First-principles data

formula & method & electron barrier [eV] \\
\hline
Pt(111) on NaTaO3(120) (orthorhombic perovskite structure) & r²SCAN+rVV10 with HSE06 band edges & 1.18 \\